Calculated properties

(101)-oriented α-cristobalite SiO₂ with a single-silanol surface concentration of 4.9 × 10¹⁴ cm⁻², C atom (in a molecule with no bond to the surface; bonded to H and 2 C; one of 2 alike) of intact adsorbed pyrrole, coverage 0.61 × 10¹⁴ cm⁻² by PBEsol ΔSCF on r2SCAN+rVV10 geometries (remark: its lab check passed, but had no case like this) -> BE(C 1s) relative to E_vac of the surface prior to adsorption (single-line experimental calibration) 289.96 eV